ordered Sn$_{0.5}$Ge$_{0.5}$O (space group #129), under biaxial strain of +1.5% in the (001) plane, other dimensions fixed
functional: rVV10
theoretical E$_g$^dir: 1.882 eV

SnPb2Si3Ge6 (space group P31m), -1.6% biaxial strain in the (0001) plane
functional: DFT (PBEsol)
volume per atom: 24.9 Å³ per atom

scandium aluminum germanide (Sc$_3$AlGe) (space group #221)
functional: PET-OMat-S (machine-learned potential)
remark: without LO-TO splitting
highest-frequency Γ mode without LO–TO splitting: 371 1/cm

WSiAs (space group #129)
functional: r2SCAN meta-GGA
lowest optical phonon frequency at Γ (imaginary shown as negative): 115.6 1/cm

VMoS$_3$Te, isolated sheet, +1.2% in-plane biaxial strain
functional: DFT (PBEsol)
net magnetic moment μ: 0.00 μB/atom

K2WCl6 (space group Fm-3m), +1% biaxial strain in the (001) plane
functional: DFT (PBEsol)
mean density of states in a window of roughly ±0.2 eV centred on E$_F$: 1.122 states/eV per atom

scandium tantalum boride (ScTaB$_2$) (space group #31)
functional: DFT-LDA
mean density of states in a window of roughly ±0.2 eV centred on E$_F$: 0.523 states/eV per atom

ordered CdSe$_{0.5}$Te$_{0.5}$ (space group #156)
functional: PW91
theoretical bandgap: 0.25 eV

Cr$_2$OSe (space group #115), AFM, alternating (110) planes
functional: DFT-LDA
net magnetic moment μ: 0.00 μB/atom

barium titanium germanide (BaTiGe) (space group #129), under biaxial strain of +1.6% in the (001) plane, other dimensions fixed
functional: r2SCAN meta-GGA
mean density of states in a window of roughly ±0.2 eV centred on E$_F$: 1.189 states/eV per atom
E$_{strain}$: 3.903 meV atom⁻¹
average of the two in-plane principal stresses (tension taken as positive): 1.286 GPa

ordered KTa$_{0.5}$Nb$_{0.5}$O$_3$ (space group #25)
functional: HSE06@PBE
theoretical bandgap: 3.69 eV
experiment: KTa0.5Nb0.5O3 (alloy): band gap = 3.6 eV

barium nickel molybdenum sulfide (Ba$_2$NiMoS$_6$) (space group #225)
functional: AM05
mean density of states in a window of roughly ±0.2 eV centred on E$_F$: 0.651 states/eV per atom

strontium manganese phosphide (SrMn$_2$P$_4$) (space group #70)
functional: DFT (PBE)
net magnetic moment μ: 0.05 μB/atom

Al$_2$InSbAs$_2$ (space group #44)
functional: HSE06@PBE
theoretical E$_g$^dir: 1.082 eV

ordered Ga$_{0.6}$Al$_{0.4}$P$_{0.8}$As$_{0.2}$ (space group #8), uniaxial strain ∥ [001]: +1%
functional: GFN1-xTB (tight binding)
volume per atom: 22.3 Å³ per atom

YGe$_2$TaO$_6$ (space group #123), under an applied pressure of 12 GPa
functional: DFT (PBE)
theoretical bandgap: 0.74 eV